{"formula": "Al2WO6", "sg": "No. 136", "xc": "DD-r²SCANH with spin-orbit coupling", "excess of the least direct gap over the band gap by DD-r2SCANH [eV]": 0.00}
{"formula": "ordered Mg0.25Cd0.25Zn0.5Te", "sg": "No. 121", "xc": "DD-r²SCANH with spin-orbit coupling", "excess of the least direct gap over the band gap by DD-r2SCANH [eV]": 0.00}
{"formula": "ordered MgSe0.5S0.5", "sg": "No. 160", "xc": "DD-r²SCANH with spin-orbit coupling", "excess of the least direct gap over the band gap by DD-r2SCANH [eV]": 0.00}
{"formula": "ZnBe4Se5", "sg": "No. 160", "xc": "DD-r²SCANH with spin-orbit coupling", "excess of the least direct gap over the band gap by DD-r2SCANH [eV]": 1.01}
{"formula": "ordered Mg0.5Hg0.25Zn0.25Te", "sg": "No. 82", "xc": "DD-r²SCANH with spin-orbit coupling", "excess of the least direct gap over the band gap by DD-r2SCANH [eV]": 0.00}
{"formula": "SbTeBr", "sg": "No. 62", "xc": "DD-r²SCANH with spin-orbit coupling", "excess of the least direct gap over the band gap by DD-r2SCANH [eV]": 0.10}
{"formula": "GaAl(BO3)2", "sg": "R-3", "xc": "DD-r²SCANH with spin-orbit coupling", "excess of the least direct gap over the band gap by DD-r2SCANH [eV]": 0.00}
{"formula": "Cu2AuNbTe4", "sg": "No. 111", "xc": "DD-r²SCANH with spin-orbit coupling", "excess of the least direct gap over the band gap by DD-r2SCANH [eV]": 0.65}
{"formula": "CsTe2O6", "sg": "No. 166", "xc": "DD-r²SCANH with spin-orbit coupling", "excess of the least direct gap over the band gap by DD-r2SCANH [eV]": 0.00}
{"formula": "wurtzite magnesium selenide", "sg": "No. 186", "xc": "DD-r²SCANH with spin-orbit coupling", "excess of the least direct gap over the band gap by DD-r2SCANH [eV]": 0.00}
{"formula": "ZnGeTeO6", "sg": "No. 102", "xc": "DD-r²SCANH with spin-orbit coupling", "excess of the least direct gap over the band gap by DD-r2SCANH [eV]": 0.00}
{"formula": "Rb6SnI8", "sg": "No. 148", "xc": "DD-r²SCANH with spin-orbit coupling", "excess of the least direct gap over the band gap by DD-r2SCANH [eV]": 0.06}
{"formula": "Na4Zn3V3O12Cl", "sg": "No. 218", "xc": "DD-r²SCANH with spin-orbit coupling", "excess of the least direct gap over the band gap by DD-r2SCANH [eV]": 0.00}
{"formula": "AlSbSe", "sg": "No. 6", "xc": "DD-r²SCANH with spin-orbit coupling", "excess of the least direct gap over the band gap by DD-r2SCANH [eV]": 0.68}
{"formula": "GaIrSe3", "sg": "R3m", "xc": "DD-r²SCANH with spin-orbit coupling", "excess of the least direct gap over the band gap by DD-r2SCANH [eV]": 0.42}
{"formula": "Tl2Mg3Te4", "sg": "Ibam", "xc": "DD-r²SCANH with spin-orbit coupling", "excess of the least direct gap over the band gap by DD-r2SCANH [eV]": 0.08}
{"formula": "Be6Al4Si8C11N4", "sg": "P3m1", "xc": "DD-r²SCANH", "excess of the least direct gap over the band gap by DD-r2SCANH [eV]": 1.54}
{"formula": "Cs2HfO3", "sg": "Cmcm", "xc": "DD-r²SCANH with spin-orbit coupling", "excess of the least direct gap over the band gap by DD-r2SCANH [eV]": 0.01}
{"formula": "Mg2ZnF6", "sg": "Cmmm", "xc": "DD-r²SCANH with spin-orbit coupling", "excess of the least direct gap over the band gap by DD-r2SCANH [eV]": 0.40}
{"formula": "PbTi2SnW2O12", "sg": "No. 7", "xc": "DD-r²SCANH with spin-orbit coupling", "excess of the least direct gap over the band gap by DD-r2SCANH [eV]": 0.00}
{"formula": "LaOS", "sg": "No. 64", "xc": "DD-r²SCANH with spin-orbit coupling", "excess of the least direct gap over the band gap by DD-r2SCANH [eV]": 0.58}
{"formula": "K3TaNb2B6O18", "sg": "No. 7", "xc": "DD-r²SCANH with spin-orbit coupling", "excess of the least direct gap over the band gap by DD-r2SCANH [eV]": 0.06}
{"formula": "bismuth trisulfide", "sg": "No. 12", "xc": "DD-r²SCANH with spin-orbit coupling", "excess of the least direct gap over the band gap by DD-r2SCANH [eV]": 0.05}
{"formula": "Zn3InPTe3", "sg": "No. 160", "xc": "DD-r²SCANH with spin-orbit coupling", "excess of the least direct gap over the band gap by DD-r2SCANH [eV]": 0.00}
{"formula": "SiC", "sg": "Pnnm", "xc": "DD-r²SCANH", "excess of the least direct gap over the band gap by DD-r2SCANH [eV]": 0.54}
{"formula": "lanthanum oxytelluride", "sg": "No. 139", "xc": "DD-r²SCANH with spin-orbit coupling", "excess of the least direct gap over the band gap by DD-r2SCANH [eV]": 0.16}
{"formula": "Fe3RuS8", "sg": "No. 148", "xc": "DD-r²SCANH with spin-orbit coupling", "excess of the least direct gap over the band gap by DD-r2SCANH [eV]": 0.12}
{"formula": "TlSe-type thallium indium selenide", "xc": "DD-r²SCANH with spin-orbit coupling", "excess of the least direct gap over the band gap by DD-r2SCANH [eV]": 0.00}
{"formula": "scandium orthoarsenate", "sg": "No. 65", "xc": "DD-r²SCANH with spin-orbit coupling", "excess of the least direct gap over the band gap by DD-r2SCANH [eV]": 0.00}
{"formula": "OsN3F2", "sg": "P-1", "xc": "DD-r²SCANH with spin-orbit coupling", "excess of the least direct gap over the band gap by DD-r2SCANH [eV]": 0.05}
{"formula": "K2HgCl4", "sg": "No. 65", "xc": "DD-r²SCANH with spin-orbit coupling", "excess of the least direct gap over the band gap by DD-r2SCANH [eV]": 0.04}
{"formula": "Cs2HgSiTe4", "sg": "No. 121", "xc": "DD-r²SCANH with spin-orbit coupling", "excess of the least direct gap over the band gap by DD-r2SCANH [eV]": 0.52}